Calculated properties

## ZrHfS4 (C2/m, #12), uniaxially strained by -4.5% along [010]
rev-vdW-DF2 results
volume: 22.3 Å³ per atom